nevskite (bismuth monoselenide) (P-3m1, No. 164), -0.8% biaxial strain parallel to (0001) | GFN1-xTB (tight binding) | E_strained − E_unstrained 0.796 meV/atom | average of the two in-plane principal stresses (tension taken as positive) -0.594 GPa